Crystal, Space group, System, observed, Theory, Remark, Result
Sr2YSbO6, R-3, -, -, HISS, -, calculated minimum direct band gap 6.995 eV
Mg2Fe3P, R-3m, -, -, DFT-r2SCAN, not the ground state, DOS near EF (about ±0.4 eV) 0.591 states/eV per atom; spin polarization near the Fermi level -41.60 %; largest atomic spin magnetic moment 2.079 μ_B
Ge8SiC, "Imm2, no. 44", "point defect Al_Si, 1 of 5 replaced", -, DFT-HSE06, -, DOS near EF (about ±0.4 eV) 0.081 states/eV per atom
(100) Mg4NiO5 surface, "C2/m, no. 12", 12.8-Å-thick slab, -, DFT-PBEsol, -, total magnetic moment per atom 0.2 μB/atom
Sc2In2S, "R-3m, no. 166", -, -, DFT-PBEsol, without LO-TO splitting, highest-frequency Γ mode without LO–TO splitting 372 cm^-1
Sr2Cu4ZnSi3, "P-4m2, no. 115", "point defect Sr_i^{0}, 30-atom cell, chemical potentials of the pure elements", -, SG4, doubtful: it includes the strain energy of another functional's geometry, formation enthalpy 3.7 eV
Cd3HgZnS5, "R3m, no. 160", -, -, SOGGA, -, me* 0.08 mₑ
(100) VHfTaC3 surface, "I4mm, no. 107", 7.8-Å-thick slab, -, r2SCAN+rVV10, -, surface energy 3.5 J/m²
AlSb, F-43m, "Br substituting for Sb, 1 in 16", -, DFT-r2SCAN, -, lattice parameter a 6.187 Å; average distance from the dopant site to its 4 nearest neighbors 2.807 Å; relative change in volume per atom 0.507 %
MnRhBi3, "C2/m, no. 12", "point defect Zn_Mn (10-fold site), 1 of 6 replaced", -, DFT-PBEsol, -, DOS near EF (about ±0.4 eV) 0.527 states/eV per atom; spin polarization near the Fermi level -5.14 %; total spin magnetic moment of the cell 18.05 μ_B; largest atomic spin magnetic moment 3.912 μ_B
La2ZnIn, P4/mmm, "(110) surface, 13.3 Å film", -, DFT-r2SCAN, -, DOS near EF (about ±0.2 eV) 0.986 states/eV per atom
(010) ordered LaP0.2As0.8 surface, "Immm, no. 71", 9.1-Å-thick slab, -, DFT-r2SCAN, -, ionization potential (IP) 3.8 eV
Nb6CN2, "P312, no. 149", "point defect O_N (site 2 of 2), 1 of 6 replaced", -, PBEsol+DMFT, -, highest long-lived on-site d-electron moment in the paramagnetic (PM) phase 0.055 μ_B; largest instantaneous d-electron local moment 1.684 μ_B
(010) SrN6 surface, "Fddd, no. 70", 8.6-Å-thick slab, -, TPSS, -, ionization potential (IP) 5.5 eV
(010) Pd2In surface, "Pnma, no. 62", 4.2-Å-thick slab, -, r2SCAN+SOC, -, calculated bandgap energy 0.0 eV
(100) TiVO4 surface, "I4_1md, no. 109", 9.7-Å-thick slab, -, DFT-PBEsol, -, total magnetic moment per atom 0.2 μB/atom
Rb2NiS2, -, "slab cut parallel to the (010) plane, approximately 11 Å thick, indexed in the ordered unit cell, with O on the outermost S sites", -, DFT-r2SCAN, -, calculated minimum direct band gap 0.797 eV
ZrO2, C2/m, "(001) surface, 13.0 Å film", ZrO2 (phase not stated): electron affinity = 2.5 eV, DFT-PBEsol, -, E_vac − E_CBM 4.0 eV
CoAgAl3, "P3m1, no. 156", -, -, DFT-HSE06, -, DOS near EF (about ±0.4 eV) 0.214 states/eV per atom
(101) Ti3FeIr2 surface, "P4/mmm, no. 123", 8.4-Å-thick slab, -, BLYP, doubtful: it includes the strain energy of another functional's geometry, surface energy 2.1 J/m²
Ru3PtGa4, "R-3m, no. 166", "point defect v_Pt^{0}, supercell size: 32 atoms", -, HSE12, -, DOS near EF (about ±0.4 eV) 0.214 states/eV per atom
NbNi, P4/mmm, "(110) surface, 9.6 Å film", -, optB88-vdW, -, DOS near EF (about ±0.2 eV) 1.080 states/eV per atom
Sc3S2, R-3m, "neutral Ar interstitial, 35-atom cell, Sc-rich", -, DFT-HSE06, doubtful: it includes the strain energy of another functional's geometry, formation enthalpy 4.1 eV
ordered Mg0.625Zn0.375, "P6_3/mcm, no. 193", -, -, DFT-HSE06, -, DOS near EF (about ±0.4 eV) 0.300 states/eV per atom